| compound | space group | theory | formation energy [eV per atom] |
|---|---|---|---|
| RbGeF$_{2}$Cl | P2$_{1}$/m, No. 11 | r2SCAN | -2.26 |